At the WC level, rutile GeO2 (P42/mnm) shows an E_form of -1.7 eV per atom. In the lab, GeO2 (P42/mnm) shows a formation enthalpy of -580.2 kJ/mol (crII, 298.15 K).
At the LDA level, trigonal Ru-Ir-Ag-Cu compound RuIrAgCu (P3m1, #156) shows an electronic density of states near the Fermi level (within about 0.2 eV) of 0.806 states/eV per atom and an average Fermi velocity of 4.497 10⁵ m/s.